Computed values

Y2CoMnO6 [P21/c], for T = 600 K
functional: r²SCAN+U
50% thermal conductivity accumulation frequency: 72 1/cm
90% thermal conductivity accumulation frequency: 235 1/cm

CdIn4I6 [P4/mnc]
functional: r²SCAN+rVV10
phonon free energy at 50 K: 8 meV per atom
phonon free energy at 100 K: -5 meV per atom
phonon free energy at 200 K: -48 meV per atom
phonon free energy at 298 K: -103 meV per atom
phonon free energy at 600 K: -315 meV per atom
phonon free energy at 1000 K: -658 meV per atom